DFT results

[DFT-PBEsol] tetragonal SnCd4Se5 [I-4]: calculated VBM–CBM gap = 1.2 eV
[r²SCAN+D3(BJ)-ATM] tetragonal Cs2Li2OIBr [I4mm] (remark: without LO-TO splitting): highest optical phonon frequency at Γ = 403 1/cm
[r²SCAN+rVV10] tetragonal Ti4WCo3 [P4/mmm] (remark: doubtful: a missing or small moment may come from starting with too little spin, or none): ΔEf = -0.2 eV/atom
[DFT-PBEsol] orthorhombic MgHg2SSe2 [Cmc2_1] (remark: without LO-TO splitting): highest optical phonon frequency at Γ = 347 1/cm
[DFT-PBEsol] NaMgBi [F-43m]: mean atomic volume = 29 Å³/atom
[DFT-HSE06] tetragonal ScRhIr2 [P4/mmm] (remark: without LO-TO splitting): highest optical phonon frequency at Γ = 254 1/cm
[PET-OMAD-S (machine-learned potential)] tetragonal AZTS (Ag2ZnSnS4) [I-42m], +1% (110) biaxial strain: strain energy per atom = 1.453 meV/atom, avg. in-plane stress (+ = tension) = 1.019 GPa
[DFT-HSE06] tetragonal Rh5Zn [P4/mmm], +1.6% (001) biaxial strain (remark: without LO-TO splitting): highest optical phonon frequency at Γ = 234 1/cm
[PET-MAD-S 1.6+D3(BJ) (machine-learned potential)] AuScTe2 [I-42d]: lowest ω_opt(Γ) (< 0 if imaginary) = -27.12 1/cm
[DFT-PBEsol] Li2GaAlSe4 [I-42m]: mean atomic volume = 23 Å³/atom
[DFT-r2SCAN] hexagonal Cd2MnS3 [P6_3mc] (remark: not the ground state): lowest ω_opt(Γ) (< 0 if imaginary) = 26.54 1/cm
[HISS] tetragonal Zr2TiAu [P4/mmm]: θD from elastic constants = 323.5 K
[BEEF-vdW] tetragonal BaCuSn3 [I4mm], -1% (100) biaxial strain: electronic density of states near the Fermi level (within about 0.2 eV) = 0.307 states/eV per atom, strain energy per atom = 1.047 meV/atom, avg. in-plane stress (+ = tension) = -0.500 GPa
[PET-OMAD-S (machine-learned potential)] orthorhombic HfSeH2 [Pmn2_1], uniaxial [100] strain of -2%: mean atomic volume = 11 Å³/atom
[DFT-PBEsol] monoclinic Cs2KAc3Te6 [C2/m]: mean atomic volume = 43 Å³/atom
[DFT-PBEsol] RhPd2In3 [P4/mmm]: lowest ω_opt(Γ) (< 0 if imaginary) = 69.60 1/cm, phonon resistivity ρph perpendicular to c at T = 300 K = 15.96 μΩ cm, c-axis resistivity due to electron-phonon scattering at 300 K = 14.65 μΩ cm, λ = 0.589, electron mean free path at 300 K = 9.969 nm
[DFT (LDA)] rhombohedral SrSnSe2 [R-3m]: mean atomic volume = 28 Å³/atom
[DFT-HSE06] orthorhombic TaW3 [Immm]: electronic density of states near the Fermi level (within about 0.2 eV) = 0.285 states/eV per atom, average vF = 8.730 10⁵ m/s
[DFT-r2SCAN] yttrium hypocarbide electride: C13 = 22.88 GPa, C33 = 115.7 GPa, C44 = 13.87 GPa, Poisson's ratio (Voigt–Reuss–Hill average) = 0.297, vL (polycrystal) = 4.879 km/s, shear sound speed (polycrystalline) = 2.620 km/s
[HSEsol] monoclinic Be2Si2P3Bi [C2]: calculated VBM–CBM gap = 0.9 eV
[PET-MAD-S 1.6 (machine-learned potential)] rhombohedral Ag2ZnIn [R3m]: ΔEf = 0.0 eV/atom
[DFT-HSE06] orthorhombic KRb3Pd2H4 [Amm2], uniaxial [010] strain of -1.6% (remark: without LO-TO splitting): highest optical phonon frequency at Γ = 1640 1/cm
[DFT-PBEsol] clinopyroxene magnesium metagermanate [C2/c]: ΔEf = -2.2 eV/atom; vs lab value: MgGeO3 (phase not stated): formation enthalpy -1208.3 kJ/mol (298 K)
[DFT-HSE06] monoclinic La3YPSbBi2 [Pm]: ΔEf = -1.4 eV/atom
[DFT-r2SCAN] tetragonal CaInAlTe4 [P4/nbm]: electron effective mass m* = 0.22 m₀
[rVV10] trigonal Zr2S2SeTe [P3m1]: mean atomic volume = 26 Å³/atom
[DFT-r2SCAN] tetragonal TiNb2CN2 [I4/mmm]: unit-cell edge length a = 3.094 Å, cell parameter along the c axis = 13.32 Å, density = 7.129 g/cm³, mean nearest-neighbor separation = 2.126 Å
[DFT-HSE06] rhombohedral IrPdO2 [R-3m]: ΔEf = -0.5 eV/atom
[DFT-PBEsol] BaSiO3 [R-3m], -1.5% uniaxial strain along [1-100]: lowest ω_opt(Γ) (< 0 if imaginary) = 106.3 1/cm, ⟨ε∞⟩ = 3.984, static refractive index n(0) averaged over directions = 1.996; vs lab value: unstrained BaSiO3 (P212121): refractive index 1.67
[DFT-r2SCAN] Co3Ga2Ge2 [Immm]: mean atomic volume = 13 Å³/atom
[WC] Zr5Nb3 [P4/mmm] (remark: doubtful: it includes the strain energy of another functional's geometry): ΔEf = 0.1 eV/atom
[DFT-PBEsol] orthorhombic La2NiSi3 [Pmm2], in the Sr2NiSi3 lattice: electronic density of states near the Fermi level (within about 0.2 eV) = 0.605 states/eV per atom, isotropically averaged Drude plasma energy = 3.089 eV, ⟨ρλ⟩ (orientational average) = 20.73 10⁻¹⁶ Ω m²